Computed values

Within r²SCAN, P substituting for Co at the Σ3 (112)[1-10] symmetric tilt grain boundary in fluorite CoSi2 (0.96 solute atoms per nm²) is found to have a smallest distance between an phosphorus atom and any cobalt atom of 2.23 Å, a smallest distance between an phosphorus atom and any silicon atom of 2.38 Å, a net Bader charge of the P solute atom of -1.46 e and an additional expansion perpendicular to the boundary plane vs. the clean boundary of 0.05 Å.